Fe3Al in Fm-3m, cubic, neutral O interstitial defect (O_i), supercell size: 32 atoms | r²SCAN | maximum atomic displacement in the host lattice 0.401 angstrom
ordered Sn0.125Ge0.25Si0.625 in P3m1, trigonal, neutral interstitial Ge (Ge_i), supercell size: 48 atoms | r²SCAN | maximum atomic displacement in the host lattice 2.659 angstrom
MgZr2In in I4/mmm, neutral H interstitial, 32-atom cell | r²SCAN | maximum atomic displacement in the host lattice 0.114 angstrom
PbSn3Se4 in Cmmm, neutral O interstitial, 32-atom cell | r²SCAN | maximum atomic displacement in the host lattice 0.470 angstrom
Mg2Pb5S7 in C2/m, monoclinic, neutral interstitial S (S_i), supercell size: 42 atoms | r²SCAN | maximum atomic displacement in the host lattice 1.007 angstrom
Ca2Au4AgAl3 in P-4m2, neutral O interstitial, 30-atom cell | r²SCAN | maximum atomic displacement in the host lattice 0.623 angstrom
LaOH in F-43m, neutral Li interstitial, 24-atom cell | r²SCAN | maximum atomic displacement in the host lattice 0.330 angstrom
SrBi2O6 in P6_3/mcm, hexagonal, neutral Li interstitial defect (Li_i), supercell size: 36 atoms | r²SCAN | maximum atomic displacement in the host lattice 0.242 angstrom
Sr2LaNbN4 in Pmn2_1, orthorhombic, neutral interstitial Sr (Sr_i), supercell size: 32 atoms | r²SCAN | maximum atomic displacement in the host lattice 0.520 angstrom
Ti3Sb in I4/mmm, tetragonal, neutral O interstitial defect (O_i), supercell size: 36 atoms | r²SCAN | maximum atomic displacement in the host lattice 0.280 angstrom
K2NaSbCl6 in R3, rhombohedral, neutral interstitial Cl (Cl_i), supercell size: 30 atoms | HSE | maximum atomic displacement in the host lattice 2.045 angstrom
Nb10Si6C in P-31m, trigonal, neutral missing Nb atom (v_Nb) (site 3 of 3), supercell size: 34 atoms | r²SCAN | maximum atomic displacement in the host lattice 0.109 angstrom
Ca2Rh3NiGa4 in P-4m2, tetragonal, neutral interstitial Ca (Ca_i), supercell size: 30 atoms | r²SCAN | maximum atomic displacement in the host lattice 1.229 angstrom
CuPt-ordered In0.5Ga0.5Sb in R3m, rhombohedral, neutral interstitial Sb (Sb_i), supercell size: 28 atoms | r²SCAN | maximum atomic displacement in the host lattice 1.518 angstrom
Si13C in Imm2, orthorhombic, neutral C-on-Si antisite (C_Si) (site 3 of 7), supercell size: 28 atoms | r²SCAN | maximum atomic displacement in the host lattice 0.337 angstrom
HgSb2 in P-3m1, trigonal, neutral N interstitial defect (N_i), supercell size: 27 atoms | r²SCAN | maximum atomic displacement in the host lattice 1.255 angstrom